| Crystal | Space group | Case | Theory | Result |
|---|---|---|---|---|
| rhombohedral NiGaTe$_{2}$ (nickel gallium telluride) | R$\bar{3}$m, rhombohedral | - | r2SCAN+rVV10 | average volume per atom 23 Å³/atom |
| trigonal Bi$_{3}$GaTe$_{6}$ (bismuth gallium telluride) | P31m, trigonal | - | r2SCAN+rVV10 | magnetic moment 0.0 μB/atom |
| monoclinic BaGeO$_{2}$(SO$_{4}$) | P2$_{1}$/m, monoclinic | - | r2SCAN | magnetic moment 0.0 μB/atom |
| tetragonal Ca$_{4}$MgPdSi$_{2}$ (calcium magnesium palladium silicide) | I4/mcm, tetragonal | - | PBEsol | magnetic moment 0.0 μB/atom |
| tetragonal ScSi$_{3}$ (scandium silicide) | I4/mmm, tetragonal | - | r2SCAN | enthalpy of formation -0.3 eV atom⁻¹ |
| cubic Sr$_{3}$PbPoTe$_{3}$ | Pm$\bar{3}$m, cubic | - | HSE06 with spin-orbit coupling | theoretical energy gap 0.3 eV |
| cubic Fe$_{2}$Al$_{3}$Si (iron aluminum silicide) | Fd$\bar{3}$m, cubic | - | r2SCAN | maximum local magnetic moment 1.27 μ_B; magnetisation μ$_{0M}$ 0.00 T; spin polarization ratio at the Fermi energy (absolute value) 0.00 %; ferromagnetic stabilization energy relative to the lowest competing magnetic order -39 meV per magnetic atom |
| orthorhombic Ca$_{2}$VO$_{4}$ (calcium vanadium oxide) | Cmce, orthorhombic | double counting: following, bands: r2scan, kelvin: 600 | r2SCAN+DMFT at 600 K, paramagnetic | paramagnetic bandgap E$_{g}$ calculated with DMFT 0.0 eV; largest long-time local moment (z component, paramagnetic DMFT) 0.90 μ_B; maximum root-mean-square z component of the instantaneous local moment in DMFT 1.54 μ_B |
| rhombohedral intermetallic ZrTiMn$_{3}$Ni | R3m, rhombohedral | - | r2SCAN | enthalpy of formation -0.2 eV atom⁻¹ |
| orthorhombic PtAlNbO$_{6}$ (platinum aluminum niobium oxide) | Pbcn, orthorhombic | - | r2SCAN+rVV10 | theoretical density 7.41 g/cm³; energy above the convex hull of competing phases 8 meV atom⁻¹; crystal binding energy relative to isolated atoms 6.05 eV atom⁻¹ |
| orthorhombic CuSi$_{2}$ (copper silicide) | Cmcm, orthorhombic | - | r2SCAN | average volume per atom 16 Å³/atom |
| monoclinic In$_{2}$SbTe$_{2}$ | C2/m, monoclinic | - | r2SCAN+rVV10 | theoretical density 5.50 g/cm³; energy above the convex hull of competing phases 52 meV atom⁻¹; crystal binding energy relative to isolated atoms 2.92 eV atom⁻¹ |